First-principles data

At the DFT-HSE06 level, N on O's site in amorphous In-Zn oxide (In:Zn = 1:1) (at an O site originally bonded to Zn at 1.93 Å, In at 2.11 Å, In at 2.13 Å, In at 2.62 Å, Fermi level at the conduction band minimum, against ½N2 and ½O2) (remark: a learned potential made the glass; not checked against measurements, and a related check on crystals missed; one site in one model) shows a formation energy of the defect in the +1 charge state of 5.27 eV and a formation energy of the defect in the -1 charge state of 4.04 eV.
According to rev-vdW-DF2, atomic C on CO-precovered Ru(0001) (3.9 CO/nm²) (supercell area of 1.02 nm²) (remark: this method missed its lab check on clean surfaces) has an E$_f$ (vs. CH$_4$(g), H$_2$(g)) of 1.24 eV and an E$_{ads}$ − E$_{ads}$(clean surface), positive if weaker of 0.14 eV.
At the HSE06 (relaxed in HSE06) level, F-doped amorphous In-Zn-O (one F_O, In:Zn = 1:2) (at an O site originally bonded to Zn at 2.02 Å, In at 2.09 Å, In at 2.13 Å, Zn at 2.22 Å, Fermi level at the conduction band minimum, against ½F2 and ½O2) (remark: a learned potential made the glass; not checked against measurements; one site in one model; may include the glass's own relaxation) shows a formation energy of the defect in the +1 charge state of -0.65 eV.
According to HISS, interstitial O in non-crystalline Ga-Zn oxide of metal ratio Ga:Zn = 1:2 (site forming a peroxide in charge state 0, one O bonded to Ga (1.90 Å) and Zn (2.08 Å), the other to two Zn (1.92 and 1.98 Å), Fermi level at the CBM, relative to ½O$_2$) (remark: a learned potential made the glass; not checked against measurements, and a related check on crystals missed; one site in one model) has a formation energy of the defect in the 0 charge state of 0.25 eV and a formation energy of the defect in the -2 charge state of -2.56 eV.